We ran rev-vdW-DF2//r2SCAN+rVV10 on bare Rh(100) following nitrogen adsorption, 10.5 × 10¹⁴ cm⁻² N added (1.15 nm² cell) (remark: a rebuilt layer, which a real surface needn't reach; r2SCAN+rVV10 missed its lab check on level shifts; r2SCAN+rVV10's magnetism here may be an artefact) and found that its electron work function is 5.70 eV and its work function change relative to the unmodified surface is 0.32 eV.